{"formula": "cubic C", "sg": "Fd-3m, cubic", "case": "under a constant hydrostatic pressure of 8 GPa, in shear on (111) along [11-2], other stresses relaxed, stress and strain counted from the hydrostatic state", "xc": "r2SCAN", "d_min(C–C) at peak stress (neighbor pairs of the unstrained lattice) [angstrom]": 1.48, "d_max(C–C) at peak stress over the neighbour pairs of the undeformed lattice [angstrom]": 1.68}